Computed values

Calculations on Ca₄Fe₄P₄C₃N (space group I4mm) with DFT (r2SCAN) yield an average volume per atom of 14.3 Å3/atom.